Computed values

## CaZrAl8 (C2/m), with the lattice vectors of BaZrAl8
DFT-PBEsol results
DOS within ~0.2 eV of EF: 0.426 states/eV per atom